r2SCAN predicts that rhombohedral InGa₂Ge in R3̄m has a nearest-neighbour bond length d(Ga–Ge) of 2.62 Å and a nearest-neighbour bond length d(In–Ga) of 2.96 Å.
r2SCAN+rVV10 predicts that monoclinic Tl₃ZrBr₆ in P2₁/c has a nearest-neighbour bond length d(Zr–Br) of 2.69 Å and a nearest-neighbour bond length d(Tl–Br) of 3.21 Å.
r2SCAN gives Ca2Pt3AuGe4 in P-4m2 a nearest-neighbour bond length d(Pt–Ge) of 2.45 Å, a nearest-neighbour bond length d(Au–Ge) of 2.57 Å and a nearest-neighbour bond length d(Ca–Ge) of 3.31 Å.
r2SCAN+rVV10 predicts that monoclinic K₂NaErCl₆ in P2₁/c has a nearest-neighbour bond length d(Er–Cl) of 2.60 Å, a nearest-neighbour bond length d(Na–Cl) of 2.72 Å and a nearest-neighbour bond length d(K–Cl) of 3.10 Å.
r2SCAN+rVV10 gives monoclinic C₇H₈N₂O in P2₁ a nearest-neighbour bond length d(H–N) of 1.01 Å, a nearest-neighbour bond length d(C–H) of 1.08 Å, a nearest-neighbour bond length d(C–O) of 1.25 Å and a C–C nearest-neighbor distance of 1.39 Å.
r2SCAN gives orthorhombic HfRuB₄ in Cmmm a B–B nearest-neighbor distance of 1.68 Å, a nearest-neighbour bond length d(Ru–B) of 2.20 Å and a nearest-neighbour bond length d(Hf–B) of 2.54 Å.
r2SCAN+rVV10 predicts that orthorhombic BaZnCl₄ in Pnna has a nearest-neighbour bond length d(Zn–Cl) of 2.26 Å and a nearest-neighbour bond length d(Ba–Cl) of 3.14 Å.
r2SCAN gives rhombohedral PrSb₅O₁₂ in R3̄m a nearest-neighbour bond length d(Sb–O) of 1.98 Å and a nearest-neighbour bond length d(Pr–O) of 2.67 Å.
r2SCAN predicts that monoclinic Ba₃RuO₆ in C2/m has a nearest-neighbour bond length d(Ru–O) of 1.91 Å and a nearest-neighbour bond length d(Ba–O) of 2.56 Å.
r2SCAN gives tetragonal CoPd₄ in I4/mmm a nearest-neighbour bond length d(Co–Pd) of 2.61 Å and a Pd–Pd nearest-neighbor distance of 2.71 Å.
r2SCAN gives Yb(BH4)2 in P42/m a nearest-neighbour bond length d(B–H) of 1.21 Å and a nearest-neighbour bond length d(Yb–H) of 2.28 Å.
r2SCAN+U gives monoclinic Ba₈CaY₃Cu₁₂O₂₄ in C2/m a nearest-neighbour bond length d(Cu–O) of 1.79 Å, a nearest-neighbour bond length d(Y–O) of 2.38 Å, a nearest-neighbour bond length d(Ca–O) of 2.47 Å and a nearest-neighbour bond length d(Ba–O) of 2.78 Å.